Calculated properties

| formula | space group | case | functional | max. displacement of host atoms [angstrom] |
|---|---|---|---|---|
| K3BiAs6Se12 | P-3, No. 147 | neutral Se self-interstitial, 44-site supercell | r2SCAN meta-GGA | 1.206 |
| SrCoSeO6 | P312, No. 149 | neutral Li at an interstitial site, 27-site supercell | r2SCAN meta-GGA | 0.128 |
| CsTe2O6 | Fd-3m, No. 227 | neutral Cs self-interstitial, 36-site supercell | r2SCAN meta-GGA | 0.887 |
| Ba2RuH6 | Fm-3m, No. 225 | neutral O at an interstitial site, 36-site supercell | r2SCAN meta-GGA | 1.312 |
| MgWRh6 | P4/mmm, No. 123 | neutral C at an interstitial site, 32-site supercell | r2SCAN meta-GGA | 0.080 |
| Bi2InSb3Te9 | P3m1 | neutral Sb interstitial, 45-atom cell | r²SCAN+D3(BJ) | 3.362 |
| ordered Zr0.25Ti0.75Fe | P4/mmm, No. 123 | neutral antisite Zr on the Fe sublattice, 32-site supercell | r2SCAN meta-GGA | 0.110 |
| Ca2Sc2Sb2P | I4/mmm, No. 139 | neutral Ca vacancy, 35-site supercell | r2SCAN meta-GGA | 0.218 |
| RbYIn2I6 | R3, No. 146 | neutral Y self-interstitial, 30-site supercell | r2SCAN meta-GGA | 2.310 |
| ZrP2O6F2 | P-3, No. 147 | neutral F self-interstitial, 33-site supercell | r²SCAN+D3(BJ) | 0.643 |
| YAu2Ga2 | I4/mmm, No. 139 | neutral Au self-interstitial, 25-site supercell | r2SCAN meta-GGA | 0.790 |
| Zr5Sn3N | P63/mcm, No. 193 | neutral Zr vacancy (17-fold site), 36-site supercell | r2SCAN meta-GGA | 0.172 |
| LaPdGeP | P4/nmm, No. 129 | neutral P vacancy, 32-site supercell | r2SCAN meta-GGA | 0.326 |
| Na2TiF6 (sodium hexafluorotitanate) | P-31m, No. 162 | neutral F vacancy, 27-site supercell | r2SCAN meta-GGA | 0.315 |
| Nb11W | Immm | neutral Nb vacancy (site 3 of 5), 36-atom cell | r2SCAN meta-GGA | 0.207 |
| CaPd2P2 | P2/m, No. 10 | neutral B at an interstitial site, 30-site supercell | r2SCAN meta-GGA | 1.050 |